calcium bismuth iodide (CaBiI) (space group No. 129) was studied in optB86b-vdW, where its magnetization M equals 0.00 μ_B/atom.
Sn2Sb2Se5 (space group No. 164) was studied in r2SCAN+rVV10, where its magnetization M equals 0.00 μ_B/atom.
Pd2TeSe (space group No. 187) was studied in GGA-PBEsol, where its magnetization M equals 0.00 μ_B/atom.
Within r²SCAN, Cu2Al2Se3S (space group No. 5) is found to have a magnetization M of 0.00 μ_B/atom.
NiAs-type TiTe (space group P63/mmc) was studied in GGA-PBE, where its magnetization M equals 0.00 μ_B/atom.
La3Cd5Zn intermetallic (space group No. 189) was studied in r²SCAN (remark: the magnetic order is undecided), where its magnetization M equals 0.05 μ_B/atom.
Within r²SCAN, BaBiO2Br (space group No. 107) is found to have a magnetization M of 0.00 μ_B/atom.
Within r²SCAN, Ca2Ge2Bi (space group No. 127) is found to have a magnetization M of 0.00 μ_B/atom.